Simulation summary

Formula, Space group, System, Method, Remark, Magnetic moment per atom [Bohr magnetons per atom], experiment
RuIrCo, P3m1, "-2.25% biaxial strain in the (0001) plane, other dimensions held", DFT-PBEsol, -, 0.0, -
CoFe, Cmmm, -0.5% uniaxial strain along [001], DFT-PBEsol, doubtful, 2.1, unstrained CoFe (Pm-3m): saturation moment per atom 2.4 μB (nearly complete atomic order)
Cr3Se4, -, "sheet, +1% uniaxial strain along a shortest lattice vector", PW91, -, 1.4, -
Fe, No. 139, -1% (100) biaxial strain, DFT-PBEsol, -, 0.0, "Fe (bct, I4/mmm): saturation moment per atom 2.2 μB (40 K, 0.8 nm film on MgO(001), Au capped, polarised neutron reflection)"
MoVS4, No. 164, "ε_[1-100] = -1%, uniaxial", LAK, -, 0.2, -
CrRuCN, No. 160, -, DFT-PBE, -, 0.3, -
IrCoAl2, No. 123, "ε_[110] = +2%, uniaxial", DFT-PBEsol, -, 0.1, -
CdCr2Se4 spinel, -, -, DFT-r2SCAN, -, 0.9, "saturation moment per atom 0.849 μB (spinel, single crystal, 4.2 K, flux grown)"